First-principles data

We ran RPBE//rev-vdW-DF2 on the reaction HCOOH* → HCOO* + H* on Ru(10-15) precovered with 2.4 Me-amd per nm² (1.69 nm² cell, Me-amd: N,N'-dimethylacetamidinate) (remark: any barrier to entering the layer is left out) and found that its energy of the activated complex relative to the reactant in the gas phase is 0.42 eV. We ran LC-ωPBE-D3(BJ)/SMD//B3LYP-D4 with no outer waters on the aqueous equilibrium [Pb(H2O)6]²⁺ + C10H12N2O8⁴⁻ ⇌ [Pb(C10H12N2O8)]²⁻ + 6 H2O (ligand, in any protonation state: ethylenediaminetetraacetate) (remark: the same calculation in ωB97M-V/SMD missed its lab check; the method's mean absolute error on like measurements is 10.4 log units) and found that its lg K for complex formation at 25 °C is 43.3. When O-for-N substitution at the Σ = 5 (310)[001] symmetric tilt GB in rock-salt-structured TiN (solute concentration at the boundary of 1 atom/0.57 nm²) is calculated with PBEsol (remark: not checked against measurements), the change in Griffith work of interfacial separation per solute atom (Rice-Wang, negative if embrittling), solute kept at the site where cleavage finds it is 0.35 eV. When an O atom (neighbours Ga at 1.85 Å (which has 2 O), Ga at 1.90 Å (5 O), Ga at 1.95 Å (6 O); 2.85 Å from the defect) at an O vacancy holding one H (charge 0; as H on metal; the missing O was bonded to 3 Ga; nearest metals Ga at 1.9 Å, Ga at 2.2 Å, Ga at 2.3 Å, Ga at 3.0 Å and Ga at 3.5 Å) in Ga₂O₃ in the amorphous phase is calculated with HSE06 on r2SCAN geometries (remark: a learned potential made the glass; this form is never the stable one in HSE06), the s-orbital spin population in the atom's PAW sphere is 0.011 electrons and the p-orbital spin population in the atom's PAW sphere is 0.066 electrons. When a Zn atom (bonded to 4 O; 3.94 Å from the defect) at an O vacancy holding one H (charge -1; as H on metal; the missing O was bonded to 4 In; nearest metals In at 1.5 Å, In at 2.1 Å, In at 2.2 Å, In at 2.5 Å and Zn at 3.7 Å) in In-Ga-Zn oxide (amorphous, 5:1:6 metal atomic ratio) is calculated with HSE06 on r2SCAN geometries (remark: such values missed their lab check; a learned potential made the glass; it may ionize in a larger cell; metals trap two of the electrons, and in HSE06 such forms are almost never as stable as charge +1), the QCC C_Q for Zn-67 is 24.8 MHz. When an O atom (bonded to 1 In and 2 Zn; to 2 In and 2 Zn without the defect; 1.54 Å from the defect) at interstitial H (charge -1; as a hydroxyl; nearest metals Zn at 2.3 Å, Zn at 2.5 Å, Zn at 2.5 Å, Zn at 2.6 Å and Zn at 2.9 Å) in In-Ga-Zn oxide (amorphous, 1:1:4 metal atomic ratio) is calculated with LAK on r2SCAN geometries (remark: such values missed their lab check; a learned potential made the glass; metals trap two of the electrons, and in HSE06 such forms are almost never as stable as charge +1; includes a lasting rearrangement of the glass), the nuclear quadrupole coupling constant C_Q of ¹⁷O is 2.30 MHz. We ran r2SCAN+rVV10 on the etch step *TiBr + *Br → TiBr2(g) (the Ti is an adatom, and takes Br from the terrace) on Ti(0001) with 0.8×10¹⁴ cm⁻² Br adsorbed on the terrace (1.19 nm² supercell) (remark: other bonds change too; r2SCAN+rVV10's magnetism here may be an artefact) and found that its ZPE correction to the activation energy is -0.01 eV. When a pair made of a Ca dopant on an Al site and a Ge dopant on an Al site in Al1 N1 (charge +1, spin 1/2, about C1 symmetry, nucleus: Ca with 5 N at 2.17 to 2.90 Å, part of the defect, 2.21 Å from the atom with the most spin) is calculated with PBEsol on HSE06 geometries, the eQV_zz/h for ⁴³Ca is -3.12 MHz and the N↑ − N↓ in the atom's Voronoi cell is 0.047 electrons. When Zn₂SnO₄ (P₄₁₂₂) doped to 3.1×10²¹ cm⁻³ with Sb on the Sn sublattice (25% of sites) (periodic charge-neutral doping, pristine r2SCAN lattice constants, SOC not included) is calculated with r2SCAN (remark: not checked against measurements), the penetration of the Fermi level into the conduction band of the impurity-free host with as many electrons in a uniform positive background is 1.935 eV. When in-plane migration of the substitutional In plus Ni-site vacancy pair along the Σ3 (111)[11̄0] symmetric tilt boundary of NiAl with the CsCl structure is calculated with r2SCAN (remark: not checked against measurements; a lower path may exist), the energy barrier to migration along [11̄0] is 3.00 eV, the energy barrier to migration along [112̄] is 3.00 eV, the excess migration barrier over bulk for the easiest direction is 0.26 eV and the migration barrier in the easiest direction minus the bulk's, plus the segregation energy is -1.46 eV. When a surface O atom (bonded to Si, and to V of the adsorbate; 0.1 Å above the adsorbate-free surface's top heavy atom) beside the adsorbed product of the step O-VOCl2* + NH3 → O-VOCl(NH2)* + HCl (earlier: VOCl3 binds at O-H and loses Cl as HCl) on α-cristobalite SiO2(101) with 4.9 single silanols per nm² (coverage 0.61 per nm²) is calculated with PBEsol ΔSCF on r2SCAN+rVV10 geometries (remark: its lab check passed, but had no case like this; the product may have lower forms), the O 1s core-level binding energy (CLBE, from the surface's pre-adsorption vacuum level, aligned to one measured peak) is 537.54 eV and the oxygen 1s core-electron binding energy shift (ΔCEBE) from the same level in the substrate is -0.40 eV. When an SnS-type monolayer of PbGeSe2 (Ge and Se above, Pb and Se below) (in a form with no polar shift, on the polar form's lattice) is calculated with PBEsol (remark: not checked against measurements), the total energy with respect to the polar structure is 94.60 meV per 4-atom cell.